Formula	Case	Functional	Remark	Result
an O vacancy with added H and F near the interface of amorphous HfO2 on amorphous InGaZnO4	0.0 Å into the amorphous HfO2 from interface 1	HISS	one site in one model; one charge is only metastable; the same calculation in HSE06 missed its lab check	+2/0 CTL referenced to the VBM of amorphous InGaZnO4 4.68 eV
Al_Ga near the a-Al2O3/a-InGaZnO4 interface	2.2 Å into the amorphous InGaZnO4 from interface 1, at a site bonded to 5 O	HSE	one site in one model; a metastable level; includes a wider rearrangement of the stack; involves a charge at which the stack's own anions bond to each other; this method missed its lab check	+2/+1 CTL referenced to the VBM of amorphous InGaZnO4 1.88 eV; trap depth below the conduction band of amorphous InGaZnO4, +2/+1 transition 0.74 eV; +2/+1 CTL referenced to the VBM of amorphous Al2O3 1.47 eV; trap depth below the conduction band of amorphous Al2O3, +2/+1 transition 3.96 eV
an O vacancy with added N near the interface of amorphous SiO2 on amorphous InGaZnO4	6.3 Å into the amorphous InGaZnO4 from interface 2	r²SCAN	one site in one model; a metastable level in HSE06; the glass itself may hold the carrier; the same calculation in HSE06 missed its lab check	+1/0 CTL referenced to the VBM of amorphous InGaZnO4 1.28 eV; 0/-1 CTL referenced to the VBM of amorphous InGaZnO4 1.29 eV